HSE06 on r2SCAN geometries gives an O atom (bonded to 2 In and 2 Ga; 2.88 Å from the defect) at an O vacancy (charge 0; the missing O was bonded to 2 In and 2 Zn; nearest metals In at 1.5 Å, Zn at 2.3 Å, In at 2.3 Å, Zn at 3.3 Å and Ga at 3.4 Å) in low-density amorphous InGaZnO₄ (5.24 g/cm³) (remark: such values missed their lab check; a learned potential made the glass) a nuclear quadrupole coupling constant C_Q of ¹⁷O of 3.01 MHz.